Within rev-vdW-DF2, Cr4OS3I4 (Pmm2) is found to have a heat of formation of -0.8 eV/atom.
Within SevenNet-0 (machine-learned potential), NiZnInSb (P3m1) is found to have a volume of 20 A^3/atom.